1. Zr4SiC2P (P-6m2), (11-20) surface, 6.7 Å film: r2SCAN electronic DOS in a window of about ±0.2 eV centered on the Fermi energy 0.506 states/eV per atom
2. Zr<sub>2</sub>WVC<sub>4</sub>, (11-20) film, about 8 Å thick, with niobium in place of the outermost zirconium: HSE06 (remark: doubtful: the cells may differ in a second way, such as a distortion that only some of them made, so their differences needn't come from the stated change) electronic DOS in a window of about ±0.2 eV centered on the Fermi energy 0.318 states/eV per atom
3. BaIrO3 (P63mc), (10-10) surface, 4.9 Å film: HSE06 calculated band-gap energy 0.00 eV [experiment: bulk BaIrO3 (9R, C2/m): optical gap 0.15 eV (single crystal, approximate, gap opening below the 180 K magnetic transition)]
4. tetragonal LiAgAl<sub>2</sub>Se<sub>4</sub> (I-4, #82), neutral vacant Se site, 32-atom supercell, referenced to the pure elements: PBEsol E<sub>f</sub> 3.10 eV